Simulation summary

With PET-OMAD-S (machine-learned potential), we obtain for tetragonal SrLaCu2Sn12 in I4/mmm a heat of formation of -0.15 eV atom⁻¹. With RPA@r²SCAN, we obtain for tetragonal AuAg in P4/nmm (remark: doubtful: it includes the strain energy of another functional's geometry) a heat of formation of -0.01 eV atom⁻¹. In experiments on Ag0.5Au0.5 (alloy, Fm-3m), the formation enthalpy is -0.95 kcal/mol (solid solution). Calculations on trigonal Hf2Ni4ZnAl in P-3m1 with DFT (LDA) yield a heat of formation of -0.60 eV atom⁻¹. Calculations on cubic Cu6ZnO8 in Fm-3m with DFT (LDA) (remark: doubtful: it includes the strain energy of another functional's geometry) yield a heat of formation of -0.88 eV atom⁻¹. Calculations on orthorhombic CsMg2Cd2As3 in Pmmm with PET-MAD-S 1.6+D3(BJ) (machine-learned potential) yield a heat of formation of -0.62 eV atom⁻¹. With rev-vdW-DF2, we obtain for rhombohedral Sb8Se9 in R-3m a heat of formation of -0.24 eV atom⁻¹. Calculations on trigonal Ga6N3PAs2 in P3m1 with DFT (r2SCAN) yield a heat of formation of -0.23 eV atom⁻¹. With PET-MAD-S 1.6 (machine-learned potential), we obtain for tetragonal Ba6InAu in I4/mmm a heat of formation of -0.34 eV atom⁻¹. With PET-OMat-S (machine-learned potential), we obtain for orthorhombic Rh3Co2 in Cmmm a heat of formation of 0.06 eV atom⁻¹. With DFT (r2SCAN), we obtain for monoclinic Na2TlFeO4 in P2/m a heat of formation of -1.45 eV atom⁻¹. With PBEsol+D3(BJ), we obtain for orthorhombic Au6CdSb in Pmm2 (remark: doubtful: it includes the strain energy of another functional's geometry) a heat of formation of -0.08 eV atom⁻¹. Calculations on tetragonal ordered PbSnS0.5Se1.5 in P4mm with DFT (PBEsol) yield a heat of formation of -0.49 eV atom⁻¹. Calculations on tetragonal Au2MnGeSe4 in I-42m with PET-OMat-S (machine-learned potential) yield a heat of formation of -0.15 eV atom⁻¹. With SevenNet-0 (machine-learned potential), we obtain for a sheet of BiOF a heat of formation of -1.77 eV atom⁻¹. With DFT (r2SCAN), we obtain for tetragonal RbKIn2P2O in I4mm a heat of formation of -0.67 eV atom⁻¹. Calculations on hexagonal La3CuZrS7 in P6_3 with hybrid DFT (HSE06) yield a heat of formation of -2.01 eV atom⁻¹.